First-principles data

Compound	Symmetry	Case	Method	Remark	Net moment [μB per atom]
gamma-MnSe (101̄0)	-	10.8 Å thick film	DFT (PBEsol)	not the ground state; doubtful: the k-mesh, or the interpolation on it, may be too coarse	2.47
MgNbCo2	-	(110) film, about 11 Å thick, with Ga for the outermost Mg	HSE06 hybrid DFT	-	0.53
UIr₂Si₂ (1 0 0)	P4/nmm, tetragonal	4.1 Å thick film	TASK	not the ground state	0.45
BaSrCo4O6	C2/m	-	r2SCAN meta-GGA	-	0.33
VCr2Pt8	Immm	(001) surface, 11.5 Å film	DFT (PBEsol)	-	0.49
SrCuCo₂F₈ (1 0 0)	Cmmm, orthorhombic	10.2 Å thick film	DFT (PBEsol)	doubtful: two programs disagree under PBEsol	0.58
Fe₃PtNi₃ (1 0 0)	I4mm, tetragonal	5.1 Å thick film	r2SCAN meta-GGA	doubtful: the cells may differ in a second way, such as a distortion that only some of them made, so their differences needn't come from the stated change	1.70
RbCuF₃	-	(100) slab, approx. thickness 12 Å, H instead of the outermost F	DFT-LDA	-	0.00